DFT results

At the PBE+D3(BJ) level, InGaAsSb (R3m, no. 160) (biaxially strained by +3.6% in the (0001) plane) shows an average DOS within approximately ±0.2 eV of the Fermi level of 0.110 states/eV per atom, an energy relative to the unstrained structure of 20.27 meV/atom and an average in-plane stress (tensile positive) of 2.981 GPa.
According to optB88-vdW, PdHgPb₄ (I422, no. 97) (uniaxial [001] strain of +2%, laterally clamped) has an average DOS within approximately ±0.2 eV of the Fermi level of 0.419 states/eV per atom, an energy relative to the unstrained structure of 2.735 meV/atom and a σ (uniaxial, tension positive) of 1.562 GPa.
According to PBE, IrCu (Cmmm) has an average DOS within approximately ±0.2 eV of the Fermi level of 1.040 states/eV per atom and an average Fermi velocity of 4.092 10⁵ m/s.
At the MS2 level, ZrMoN₂ (P6̄m2, no. 187) shows an average DOS within approximately ±0.2 eV of the Fermi level of 0.452 states/eV per atom and an average Fermi velocity of 2.597 10⁵ m/s.
At the PBEsol level, CoAl₃ (Pm3̄m, no. 221) (ε_[111] = -1.5%, uniaxial) shows an average DOS within approximately ±0.2 eV of the Fermi level of 0.366 states/eV per atom and an energy relative to the unstrained structure of 1.725 meV/atom.
According to r2SCAN, HfCo₂PdSi₄ (Pm, no. 6) has an average DOS within approximately ±0.2 eV of the Fermi level of 0.409 states/eV per atom.
According to PBE, ZrWN₂ (R3̄m, no. 166) has an average DOS within approximately ±0.2 eV of the Fermi level of 0.473 states/eV per atom and an average Fermi velocity of 6.139 10⁵ m/s.
At the WC level, a sheet of SnSeTe (remark: doubtful) shows an average DOS within approximately ±0.2 eV of the Fermi level of 0.145 states/eV per atom.
At the r2SCAN level, Pb₃SiC₂ (P3m1, no. 156) (under 3 GPa) shows an average DOS within approximately ±0.2 eV of the Fermi level of 0.286 states/eV per atom.
At the LDA level, RhTe2 (P-3m1) (on the lattice of CoTe2) shows an average DOS within approximately ±0.2 eV of the Fermi level of 0.483 states/eV per atom and an average Fermi velocity of 7.367 10⁵ m/s.
At the LDA level, SrCa₆Cd (P4/mmm, no. 123) (remark: doubtful: the k-mesh, or the interpolation on it, may be too coarse) shows an average DOS within approximately ±0.2 eV of the Fermi level of 0.882 states/eV per atom.
According to rev-vdW-DF2, Pb₂Ga₂S₅ (P3̄m1, no. 164) has an average DOS within approximately ±0.2 eV of the Fermi level of 0.072 states/eV per atom.